Calculated properties

the gas-phase ligand exchange TaH3Cp2 + Al(CH3)3 → TaH2(CH3)Cp2 + AlH(CH3)2
functional: r2SCAN-D4//ωB97X-D3(BJ)
remark: not checked against measurements
enthalpy of reaction at 298 K: 70.8 kJ mol⁻¹

homogeneous gas reaction in which CuI oxidatively adds CH3CH2I to afford Cu(C2H5)I2
functional: CCSD(T)//ωB97X-D3(BJ)
remark: the same calculation in ωB97M-V missed its lab check on transition metals' reaction enthalpies; a species has a lower, rearranged form; the path may end in a higher isomer of the product; a species is a high-lying triplet, not what would really form
enthalpy of reaction at 298 K: 52.6 kJ mol⁻¹

gas-phase conversion of Ti(OH)Br3 to Ti(OH)2Br2 via protonolysis by H2O with release of HBr
functional: ωB97M-V//ωB97X-D3(BJ)
remark: this method missed its lab check on transition metals' reaction enthalpies
enthalpy of reaction at 298 K: 6.9 kJ mol⁻¹
reaction Gibbs energy Δ_rG at 100 °C and 1 bar: 10.6 kJ mol⁻¹
reaction Gibbs energy Δ_rG at 200 °C and 1 bar: 10.8 kJ mol⁻¹
reaction Gibbs energy Δ_rG at 300 °C and 1 bar: 10.7 kJ mol⁻¹
reaction Gibbs energy Δ_rG at 400 °C and 1 bar: 10.4 kJ mol⁻¹

the gas-phase protolysis Pt(CH3)2Cp(OH) + H2O → Pt(CH3)Cp(OH)2 + CH4
functional: PBE0-D3(BJ)//ωB97X-D3(BJ)
remark: the same calculation in ωB97M-V missed its lab check on transition metals' reaction enthalpies
enthalpy of reaction at 298 K: 32.0 kJ mol⁻¹

gas-phase reaction Ru(cyclo[CHCHCHCHN])(EtCp) + Si(CH3)(OSiH3)3 → Ru(cyclo[CHCHCHCHN])(CH3) + Si(OSiH3)3(cyclo[C(CH2CH3)CHCHCHCH]), second reactant: a molecular model of a methyl; surface modeled: a low-k organosilicate
functional: r2SCAN-D4//ωB97X-D3(BJ)
remark: not checked against measurements
enthalpy of reaction at 298 K: 357.3 kJ mol⁻¹

gas-phase conversion of Sn(CH3)2I2 to Sn(CH3)I3 via protonolysis by HI with release of CH4
functional: PBE0-D3(BJ)//ωB97X-D3(BJ)
enthalpy of reaction at 298 K: -117.9 kJ mol⁻¹

gas-phase oxidative addition CuCp + H2O → CuHCp(OH)
functional: PW6B95-D3(BJ)//ωB97X-D3(BJ)
remark: the same calculation in ωB97M-V missed its lab check on transition metals' reaction enthalpies
enthalpy of reaction at 298 K: 70.2 kJ mol⁻¹

gas-phase ligand transfer AlH(C2H5)2 + AlH3 → AlH2(C2H5) + AlH2(C2H5)
functional: CCSD(T)//ωB97X-D3(BJ)
remark: not checked against measurements
enthalpy of reaction at 298 K: 0.7 kJ mol⁻¹